First-principles data

At the LAK on r2SCAN geometries level, an O atom (bonded to 1 Ga and 3 Zn; 2.86 Å from the defect) at an O vacancy holding one H (charge +1; as H on metal; the missing O was bonded to 2 Ga and 1 Zn; nearest metals Ga at 1.8 Å, Ga at 1.8 Å, Zn at 2.6 Å, Zn at 3.2 Å and Ga at 3.4 Å) in In-Ga-Zn oxide (amorphous, 1:3:6 metal atomic ratio) (remark: such values missed their lab check; a learned potential made the glass; the sign means little, as η is near 1) shows a ¹⁷O quadrupole coupling constant (C_Q) of -3.42 MHz.

At the r2SCAN level, the 17 O atoms (those within 4 Å of the defect) at an O vacancy with one H 2.4 Å away (charge -1; as H on metal; the missing O was bonded to 1 In, 1 Ga and 2 Zn; the metals nearest to the vacant site are Zn at 1.5 Å, Zn at 1.6 Å, In at 2.0 Å, Ga at 3.0 Å and Ga at 3.6 Å) in In-Ga-Zn oxide (amorphous, 1:1:2 metal atomic ratio) (remark: not checked against measurements; a learned potential made the glass; it may ionize in a larger cell; metals trap two of the electrons, and in HSE06 such forms are almost never as stable as charge +1; includes a lasting rearrangement of the glass; without the cell's charged background, about 0.2 eV higher per unit of positive charge) shows an average defect-induced change in the initial-state O 1s binding energy of the same atoms of -0.02 eV.

According to r2SCAN with semicore states, an O atom (bonded to 1 In and 2 Ga at 1.83 to 2.08 Å) in amorphous In-Ga mixed oxide with a molar In-to-Ga ratio of 1:1 (quenched, defect-free, sample ID 6) (remark: such values missed their lab check; a learned potential made the glass) has a ¹⁷O quadrupole coupling constant (C_Q) of 5.54 MHz.

According to HSE06, Cr on Al's site in wurtzite AlN (space group P63mc) (net spin 3 μB at charge 0 and 4 μB at charge -1) (remark: from an extrapolated curve; such barriers missed their lab check, and real ones can be far lower) has a classical hole-capture energy barrier from the crossing of the configuration-coordinate curves, initial charge -1 of 2.23 eV.

At the RPBE//r2SCAN+rVV10 level, the etch step *ZnCl + HCl(g) → *ZnCl-Cl + H (on 1 S) (HCl splitting its H-Cl bond; once the site has reacted with 1 HCl) on bare zinc-blende ZnS(110) (1.22 nm² cell) (remark: not checked against measurements; a barrierless path may exist; a higher saddle may lie on the way; the saddle covers only a later part of the step) shows an intrinsic barrier from the adsorbed state of 0.49 eV and a TS energy relative to separated reactants of 0.34 eV.

At the r2SCAN molecular dynamics level, the recoil ejection of Al from the surface of unterminated amorphous Al₂O₃ (primary knock-on atom Al, 1.23 Å deeper than the outermost atom, 4 Al–O bonds to the slab, directed along the normal toward vacuum, 1.11 nm² cell, 0 K) (remark: not checked against measurements; it probably comes clear as an ion, and the cost of making it neutral is counted; a learned potential made the glass) shows a minimum recoil energy for ejection of 19.1 eV and a recoil threshold energy normalised by the frozen-atom removal energy of 1.25.

According to rev-vdW-DF2//r2SCAN+rVV10, the reaction O-SiH(NMe2)2* + O3 → O-SiH(NMe2)(NMeCH2-OOOH)* (oxidant's insertion; following O-H* + SiH(NMe2)3 → O-SiH(NMe2)2* + HNMe2; the grafted Si is bonded to one O of the surface) on hydroxylated (101) surface of α-cristobalite SiO₂, 4.9 OH nm⁻², all single silanols (1.63 nm² surface cell) (remark: not checked against measurements; a higher saddle may lie on the way; one determinant describes ozone poorly; the saddle covers only a later part of the step; the saddle covers only part of the step; the saddle may be that of another motion) has an activation energy of the reverse reaction of 0.73 eV.

At the HSE06 ΔSCF on r2SCAN+rVV10 geometries level, a surface O atom (bonded to 2 H and 2 La; donating 2 H bonds to O; 0.3 Å above the adsorbate-free surface's top heavy atom) beside intact adsorbed hexafluoroacetylacetone (enol) on hydroxylated hexagonal La₂O₃(0001) (10.0 OH/nm²) (0.83 nm⁻² coverage) (remark: its lab check passed, but had no case like this; one of several forms of this termination; the surface is metastable, as it has a lower form; the substrate's O line converged slowly; a bond of the surface opens; a little less sure, as it converged slowly) shows a XPS chemical shift of O 1s from the substrate component of 4.58 eV.